{"compound": "Mn2AlCr3Se8", "space_group": "R-3m", "method": "r²SCAN", "formation energy from the elements [eV atom⁻¹]": -0.92}
{"compound": "monoclinic La3Pt4In7", "space_group": "C2/m, no. 12", "method": "r²SCAN", "formation energy from the elements [eV atom⁻¹]": -0.89}